First-principles data

Crystal	Theory	Remark	Nearest surface Ru distance from adsorbate Al [Å]	Nearest-neighbor distance from adsorbate Al to surface Al [Å]	Nearest surface Ru distance from adsorbate C [Å]	Nearest surface Ru distance from adsorbate Cl [Å]	Largest Al-C bond length inside the adsorbate [Å]	Al–H bond length in the adsorbate [Å]
Al(C2H5)2Cl(ads) on RuAl(110) with Al/Ru termination	rev-vdW-DF2	some starts fell apart, so it may be short-lived	2.46	2.69	2.36	2.59	2.19	2.00